Simulation summary

formula; space group; system; theory; Fermi contact hyperfine coupling a_iso of ¹⁷O [MHz]; anisotropic part b of the ¹⁷O hyperfine interaction (A∥ = a_iso + 2b) [MHz]; ¹⁷O C_Q [MHz]; Voronoi atomic spin population ρ [electrons]
α-quartz SiO2; P3221; Zr on Si's site next to interstitial Cu, charge +2, spin 1/2, about C1 symmetry, nucleus: O with 2 Si at 1.62 to 1.65 Å, 2.62 Å from the atom with the most spin; DD-PBE0 on HSE06 geometries; -8.09; -1.87; -5.05; 0.008